Calculated properties

c-[C(C(C)(CH))CHCHCCHCH] adsorbed on Ru(10-11) was studied in rev-vdW-DF2, where its shortest C-Ru distance (adsorbate C, surface Ru) equals 2.05 Å and its r_max(C–C), adsorbate-internal bonds equals 1.50 Å.

cyclo[C(CHCH₂)CHCHCHCH] on Ru/Si-terminated CsCl-type RuSi(110) was studied in rev-vdW-DF2, where its shortest C-Ru distance (adsorbate C, surface Ru) equals 2.29 Å and its r_max(C–C), adsorbate-internal bonds equals 1.48 Å.

CoCp(CO)2 adsorbed on bare RuAl(110) (coverage 1.00 per nm², intact) was studied in vdW-DF2, where its shortest adsorbate–surface C–Ru distance equals 2.00 Å.

Ru(EtCp)2 adsorbed on bare RuO2(110) (undissociated, 0.85 molecules/nm²) was studied in r2SCAN+rVV10 (remark: the slab's magnetism is unchecked; the slab's magnetism is probably much exaggerated), where its shortest adsorbate–surface C–Ru distance equals 2.44 Å, its shortest adsorbate–surface H–Ru distance equals 1.98 Å, its largest adsorption-induced change in C-H bond length equals 0.029 Å, its largest adsorption-induced change in C-C bond length equals 0.027 Å and its largest adsorption-induced change in Ru-C bond length equals -0.023 Å.